According to HSE06-D3//r²SCAN+rVV10, adsorption system of NH on hydroxylated HfO2(-111) (monoclinic phase), 2.3 terminal and 2.3 bridging OH nm^-2 (coverage 0.76 per nm², intact) (remark: not checked against measurements) has an energy of adsorption, negative when adsorption is favorable of -2.09 eV.
At the RPBE-D3//r²SCAN+rVV10 level, AlMe3 adsorbed on GaN(0001), with H on three in four of the top Ga atoms (coverage 0.95 per nm², intact) (remark: not checked against measurements; the slab has an unscreened polarization field; counts from the monomer, though the vapour can be largely dimers; a bond of the surface opens) shows an energy of adsorption, negative when adsorption is favorable of -1.21 eV.
According to RPBE-D3//r²SCAN+rVV10, AlCl3 on Si(110) terminated by one H atom per surface Si atom (coverage 0.80 per nm², intact) (remark: not checked against measurements; counts from the monomer, though the vapour can be largely dimers) has an energy of adsorption, negative when adsorption is favorable of -0.62 eV.
According to rev-vdW-DF2, CH3 on the bare copper (111) surface (coverage 1.14 per nm², intact) (remark: the same calculation in r2SCAN+rVV10 missed its lab check) has an energy of adsorption, negative when adsorption is favorable of -1.63 eV.
According to HSE06-D3//r²SCAN+rVV10, butanal adsorbed on amorphous SiO2 with 4.1 F per nm² (coverage 0.69 per nm², intact) (remark: not checked against measurements; one small patch, and a learned potential made the glass; the surface is metastable, as it has a lower form; at best metastable, as a reacted form is lower in r2SCAN+rVV10) has an energy of adsorption, negative when adsorption is favorable of -0.67 eV.
At the HSE06-D3//r²SCAN+rVV10 level, RuCp2 adsorbed on 4H-SiC(0001), with one OH on each top Si atom (coverage 1.02 per nm², intact) (remark: not checked against measurements; an idealized termination) shows an energy of adsorption, negative when adsorption is favorable of -0.58 eV.
At the r²SCAN+rVV10//rev-vdW-DF2 level, SiCl3CH3 adsorbed at the (011) face of PtSi with Si termination (axis convention b < a < c) (remark: the same calculation in rev-vdW-DF2 missed its lab check) shows an E_ad (negative = bound) of -0.45 eV and a formation energy referenced to gas-phase CH4, SiH4, HCl and H2 of -2.94 eV.
At the HSE06-D3//r²SCAN+rVV10 level, MgCp2 adsorbed on fluorinated α-Al2O3(0001), with 15.3 bridging F per nm² (coverage 0.73 per nm², intact) (remark: not checked against measurements) shows an energy of adsorption, negative when adsorption is favorable of -0.51 eV.